Computed values

With optB86b-vdW, we obtain for LaSbOTe₂ in No. 129 an atomic volume of 28.0 Å^3/atom.

With r2SCAN, we obtain for the (131) surface of Zr3ON in C2/m an adsorption energy of the undissociated H₂ molecule with the r²SCAN meta-GGA of -0.42 eV.

With r2SCAN, we obtain for MgNb₅B₂ in No. 140 a theoretical density of 7.01 g/cc, a cohesive energy of 5.96 eV atom⁻¹ and a DOS at E_F of 0.658 per eV per atom.

With r2SCAN, we obtain for ordered Hf₀.₈Ti₀.₂N in No. 12 an atomic volume of 11.2 Å^3/atom.

Calculations on the neutral Tl vacancy in TlEr₃Te₂ in No. 12 (Tl-rich conditions) with r²SCAN+rVV10 yield an energy of formation of 2.07 eV.

Calculations on C15 TaV₂ with r2SCAN yield a formation enthalpy of -0.12 eV atom⁻¹.

With HSE06, we obtain for CuSe₃Br in No. 53 a calculated band gap of 1.83 eV. Experimentally, CuSe3Br (phase not stated) has an optical gap of 2.0 eV (single crystal, 298 K, approximate value, spectral reflectance).

With r2SCAN, we obtain for Sc₄SnO in No. 15 an atomic volume of 19.4 Å^3/atom.

With HSE06, we obtain for AgCuHgSiSe4 in I-4 a calculated band gap of 0.91 eV.

Calculations on the (11-20) surface of V4Ge2C in P-62m with PET-MAD, on structures that it relaxed and DFT didn't (remark: on the VGe side of (11−20), next to V) yield a co-adsorption energy of neighbouring H₂O fragments from a machine-learning interatomic potential at its own optimised geometries of -2.62 eV.

With r²SCAN+rVV10, we obtain for Cd₃Zn₂TeSe₄ in No. 44 an atomic volume of 26.8 Å^3/atom.

Calculations on chalcopyrite CdGeP₂ with NEVPT2 yield a ligand-field excitation energy to the ⁴T_1(F) state of cobalt(II) of 0.981 eV and an E(⁴T_1(P)) of Co²⁺ of 2.43 eV.